DFT results

Calculations on N substituting for O (site 8 of 8) in MgSn3Zn4O8 (space group Pm) (1 in 16) with rVV10 (remark: doubtful: the moment doesn't fit the electron count, so bands are partly filled on this k-mesh) yield a net spin moment of the cell of 0.777 μB and a largest spin moment on one atom of 0.094 μB. With HSE06, we obtain for the Mn_{Cd} defect in rocksalt CdSe (substituted fraction x = 1/16) a net spin moment of the cell of 4.947 μB and a largest spin moment on one atom of 4.462 μB. With PBEsol, we obtain for the Bi_{Se} defect (next to 4 Zn) in Cd2Zn2SSe3 (space group P3m1) (substituted fraction x = 1/12) (remark: doubtful: the moment doesn't fit the electron count, so bands are partly filled on this k-mesh) a net spin moment of the cell of 0.556 μB and a largest spin moment on one atom of 0.123 μB. Calculations on As substituting for S (5-fold site) in Ba6ZrS8 (space group Fm-3m) (1 in 16) with mBEEF yield a net spin moment of the cell of 1.002 μB and a largest spin moment on one atom of 0.352 μB. With BEEF-vdW, we obtain for the neutral V_{I} defect (site 1 of 2) in CoI3 (space group C2/m) (32-atom supercell) a net spin moment of the cell of 2.975 μB and a largest spin moment on one atom of 1.212 μB. Calculations on the In_{Cd} defect in Cd2SnBr6 (space group C2/m) (substituted fraction x = 1/8) with rVV10 yield a net spin moment of the cell of 1 μB and a largest spin moment on one atom of 0.334 μB. Calculations on the neutral V_{Mn} defect in MnTe2 (space group Cmcm) (24-atom supercell) with HSE03 yield a net spin moment of the cell of 3.71 μB and a largest spin moment on one atom of 4.097 μB. Calculations on vanadium at the Cu position in chalcopyrite CuGaSe2 (substituted fraction x = 1/10) with DSH yield a net spin moment of the cell of 4 μB and a largest spin moment on one atom of 2.613 μB. With vdW-DF2, we obtain for the N_{O} defect (next to 1 Hf and 2 Sn) in HfSn2GeO8 (space group P-4m2) (substituted fraction x = 1/16) a net spin moment of the cell of 0.999 μB and a largest spin moment on one atom of 0.560 μB. With HSE06, we obtain for Hg substituting for Al (next to 2 As and 2 P) in Ga4Al3P3As4 (space group Cm) (1 in 6) (remark: doubtful) a net spin moment of the cell of 0.000 μB and a largest spin moment on one atom of 0.000 μB. With r2SCAN+rVV10, we obtain for a neutral Cr vacancy in BaInCrF6 (space group P3m1) (54-atom cell) a net spin moment of the cell of 18 μB and a largest spin moment on one atom of 2.588 μB. With LDA, we obtain for the neutral V_{Ba} defect in BaTi5O11 (space group P21/c) (68-atom supercell) (remark: doubtful: a missing or small moment may come from starting with too little spin, or none) a net spin moment of the cell of 0.000 μB and a largest spin moment on one atom of 0.000 μB.